First-principles data

cubic Li$_3$TaO$_4$ (lithium orthotantalate) (No. 217), zinc replacing lithium, 1 of 12 replaced by TASK -> net spin magnetization integrated over the cell 1 Bohr magnetons, maximum site-projected spin moment 0.462 Bohr magnetons
BaTiN2 (P4/nmm, No. 129), V_N× (4-fold site), 32-atom simulation cell by mBEEF (remark: doubtful) -> net spin magnetization integrated over the cell 0.111 Bohr magnetons, maximum site-projected spin moment 0.016 Bohr magnetons
CsAgTeS3 (P21/c), P substituting for S (site 3 of 3), 1 in 12 by PBEsol (remark: doubtful) -> net spin magnetization integrated over the cell 0.333 Bohr magnetons, maximum site-projected spin moment 0.096 Bohr magnetons
hexagonal Ga$_4$SeS$_3$ (No. 187), germanium replacing gallium (site 4 of 4), 1 of 24 replaced by rMS-RPBEl (remark: doubtful) -> net spin magnetization integrated over the cell 0.250 Bohr magnetons, maximum site-projected spin moment 0.050 Bohr magnetons
monoclinic InAlB$_2$N$_4$ (No. 6), neutral boron vacancy (site 1 of 2), simulation box of 32 atoms by PBEsol (remark: doubtful: the moment doesn't fit the electron count, so bands are partly filled on this k-mesh) -> net spin magnetization integrated over the cell 2.81 Bohr magnetons, maximum site-projected spin moment 0.439 Bohr magnetons
monoclinic Na$_2$HOBr (No. 11), neutral hydrogen vacancy, simulation box of 30 atoms by r2SCAN+D4 -> net spin magnetization integrated over the cell 1 Bohr magnetons, maximum site-projected spin moment 0.894 Bohr magnetons
RbK2IrH6 (Fm-3m, No. 225), V_H×, 30-atom simulation cell by BEEF-vdW -> net spin magnetization integrated over the cell 1 Bohr magnetons, maximum site-projected spin moment 0.330 Bohr magnetons
monoclinic Ga$_3$Al$_2$N$_4$P (No. 8), magnesium replacing aluminum (site 1 of 2), 1 of 6 replaced by r2SCAN (remark: doubtful) -> net spin magnetization integrated over the cell 0.333 Bohr magnetons, maximum site-projected spin moment 0.067 Bohr magnetons
Pb3O4 (Pbam), Nb substituting for Pb (site 1 of 2), 1 in 12 by AM05 (remark: doubtful) -> net spin magnetization integrated over the cell 0.498 Bohr magnetons, maximum site-projected spin moment 0.111 Bohr magnetons
monoclinic potassium sodium indium bromide K$_2$NaInBr$_4$ (No. 10), neutral sodium vacancy, simulation box of 32 atoms by PBEsol -> net spin magnetization integrated over the cell 0.991 Bohr magnetons, maximum site-projected spin moment 0.087 Bohr magnetons
trigonal Ga$_7$AlTeSe$_7$ (No. 156), neutral gallium vacancy (site 4 of 7), simulation box of 48 atoms by r2SCAN+D3(BJ) (remark: doubtful) -> net spin magnetization integrated over the cell 0.306 Bohr magnetons, maximum site-projected spin moment 0.020 Bohr magnetons
copper aluminate spinel, sodium replacing copper, 1 of 4 replaced by HSE06 -> net spin magnetization integrated over the cell 4 Bohr magnetons, maximum site-projected spin moment 0.892 Bohr magnetons
nickel bismuth fluoride NiBi$_2$F$_8$, neutral fluorine vacancy (next to 2 Ni) in a sheet, simulation box of 33 atoms by BEEF-vdW -> net spin magnetization integrated over the cell 5 Bohr magnetons, maximum site-projected spin moment 1.656 Bohr magnetons
KCaCl3 (Cmcm), neutral Cl vacancy (site 1 of 2), 30-atom cell by PBEsol -> net spin magnetization integrated over the cell 1 Bohr magnetons, maximum site-projected spin moment 0.059 Bohr magnetons
lanthanum zirconate pyrochlore, titanium replacing lanthanum, 1 of 8 replaced by mBEEF -> net spin magnetization integrated over the cell 1.001 Bohr magnetons, maximum site-projected spin moment 0.871 Bohr magnetons
Ga7P3As4 (R3m), neutral As vacancy (site 2 of 4), 42-atom cell by HSE06 (remark: doubtful) -> net spin magnetization integrated over the cell 0.500 Bohr magnetons, maximum site-projected spin moment 0.053 Bohr magnetons
tetragonal ScOF (scandium oxyfluoride) (No. 92), phosphorus replacing oxygen, 1 of 16 replaced by PBEsol -> net spin magnetization integrated over the cell 1 Bohr magnetons, maximum site-projected spin moment 0.450 Bohr magnetons
Ga5AlP3Sb3 (Pmm2), neutral Al-on-P antisite (site 3 of 3), 24-atom cell by r2SCAN+D4 (remark: doubtful: the moment doesn't fit the electron count, so bands are partly filled on this k-mesh) -> net spin magnetization integrated over the cell 0.815 Bohr magnetons, maximum site-projected spin moment 0.150 Bohr magnetons
orthorhombic zinc chromium aluminum sulfide ZnCrAlS$_4$ (No. 74), lead replacing aluminum, 1 of 4 replaced by MS-PBEl (remark: doubtful: the moment doesn't fit the electron count, so bands are partly filled on this k-mesh) -> net spin magnetization integrated over the cell 11.11 Bohr magnetons, maximum site-projected spin moment 2.900 Bohr magnetons
monoclinic lithium yttrium bismuth telluride Li$_2$YBiTe$_4$ (No. 10), neutral yttrium vacancy, simulation box of 32 atoms by r2SCAN+D3(BJ) (remark: doubtful: the moment doesn't fit the electron count, so bands are partly filled on this k-mesh) -> net spin magnetization integrated over the cell 1.836 Bohr magnetons, maximum site-projected spin moment 0.239 Bohr magnetons
stishovite (silica) (No. 136), hydrogen replacing oxygen, x_H = 6.25% by PBEsol -> net spin magnetization integrated over the cell 1 Bohr magnetons, maximum site-projected spin moment 0.192 Bohr magnetons
rhombohedral InGaZnO$_4$ (IGZO) (No. 160), rhenium replacing zinc, 1 of 4 replaced by PBE0 (remark: doubtful) -> net spin magnetization integrated over the cell 0.250 Bohr magnetons, maximum site-projected spin moment 0.036 Bohr magnetons
orthorhombic V$_3$O$_7$ (trivanadium heptoxide) (No. 59), neutral lithium interstitial defect, simulation box of 40 atoms by BEEF-vdW -> net spin magnetization integrated over the cell 5 Bohr magnetons, maximum site-projected spin moment 0.615 Bohr magnetons
monoclinic GaAl$_5$N$_4$P$_2$ (No. 8), neutral aluminum on the phosphorus site (site 2 of 2), simulation box of 24 atoms by r2SCAN (remark: doubtful) -> net spin magnetization integrated over the cell 0.375 Bohr magnetons, maximum site-projected spin moment 0.063 Bohr magnetons